Simulation summary

TaCrSe2Te2 in P-6m2, No. 187 was studied in rVV10 (remark: not the ground state), where its density of states within about 0.2 eV of the Fermi level equals 0.752 states/eV per atom, its spin polarisation near the Fermi level equals 39.06 % and its largest spin moment on one atom equals 2.143 μB.

SnHgMg6 in P4/mmm, No. 123 was studied in PBE, where its density of states within about 0.2 eV of the Fermi level equals 0.421 states/eV per atom.